At the PBEsol level, neutral V_Ca in SnAl5Ca2Sr3 (space group P-6m2, No. 187) (33-atom host supercell) shows a DOS near EF (about ±0.4 eV) of 0.496 states/eV per atom.
According to r²SCAN, Pd25Zn2Ta9 (space group Cm, No. 8) (near configuration) has a DOS near EF (about ±0.4 eV) of 0.428 states/eV per atom and an E_int of the pair (< 0 for attraction) of 0.455 eV.
At the PBEsol level, SnTi3 (space group Pm-3m, No. 221) shows a DOS near EF (about ±0.4 eV) of 1.471 states/eV per atom.
At the r2SCAN+D3(BJ)-ATM level, Pd3PtMg2 (space group Cmmm, No. 65) shows a DOS near EF (about ±0.4 eV) of 0.458 states/eV per atom.
At the LAK level, Zn_Al (4-fold site) in SnAl3Pt4La2 (space group P-4m2, No. 115) (16.7% Zn-doped) shows a DOS near EF (about ±0.4 eV) of 0.515 states/eV per atom.
According to PBEsol, Nb4Ta3CN6 (space group P3m1, No. 156) has a DOS near EF (about ±0.4 eV) of 0.265 states/eV per atom, a Hill-averaged shear modulus GH of 223.3 GPa, a VRH-averaged elastic modulus E of 549.3 GPa, an elastic modulus C11 of 609.5 GPa, an elastic modulus C12 of 218.4 GPa and an elastic modulus C13 of 144.9 GPa.
At the r2SCAN-L level, HgAg3Au3Mg2 (space group Cm, No. 8) shows a DOS near EF (about ±0.4 eV) of 0.275 states/eV per atom.
According to r²SCAN, Si_Ga in Ga2IrCr (space group Fm-3m, No. 225) (sublattice concentration 1/16) has a DOS near EF (about ±0.4 eV) of 0.399 states/eV per atom, a spin polarization around the Fermi energy of 55.20 %, a total spin moment per cell of 27.25 Bohr magnetons and a maximum site-projected spin moment of 3.434 Bohr magnetons.
According to PBEsol, MoZr2N3 (space group C2/m, No. 12) has a DOS near EF (about ±0.4 eV) of 0.324 states/eV per atom.
At the SCAN+rVV10 level, InAuMg (space group P-62m, No. 189) shows a DOS near EF (about ±0.4 eV) of 0.299 states/eV per atom.
According to r2SCAN+SOC, In3ZnBa (space group I4mm, No. 107) has a DOS near EF (about ±0.4 eV) of 0.340 states/eV per atom.
At the HSE06 level, Bi_Si (site 9 of 10) in Sn3GeSi10 (space group Cm, No. 8) (sublattice concentration 1/50) shows a DOS near EF (about ±0.4 eV) of 0.102 states/eV per atom.
According to SG4, a neutral Au vacancy (next to 4 Au and 4 Sn) in Ca3Au9Sn2 (space group C2/m) (28-atom cell) has a DOS near EF (about ±0.4 eV) of 0.386 states/eV per atom.
At the PBEsol level, PdTi2ZrSi4 (space group Pm, No. 6) shows a DOS near EF (about ±0.4 eV) of 0.475 states/eV per atom.
At the PBEsol level, neutral Mo_Si in Ru2MoSi (space group P4/mmm, No. 123) (32-atom host supercell) shows a DOS near EF (about ±0.4 eV) of 0.591 states/eV per atom.
At the r2SCAN+SOC level, Zr_Ti (13-fold site) in CuMnTi4 (space group P4/mmm, No. 123) (sublattice concentration 1/16) shows a DOS near EF (about ±0.4 eV) of 1.228 states/eV per atom.